First-principles data

| Compound | Symmetry | System | Functional | Typical distance from Mg to the nearest Mg [Å] | Typical distance from Mg to the nearest Ru [Å] | Typical distance from Mg to the nearest Al [Å] | Typical distance from Ru to the nearest Ru [Å] | Typical distance from Ru to the nearest Al [Å] | Typical distance from Al to the nearest Al [Å] |
|---|---|---|---|---|---|---|---|---|---|
| RuAl | Pm$\bar{3}$m | randomly placed Mg atoms on Ru sites, 2.8 defects per 100 lattice sites, i.e. 6% of the Ru sublattice | DFT-PBEsol | 4.72 | 2.85 | 2.70 | 2.96 | 2.54 | 2.88 |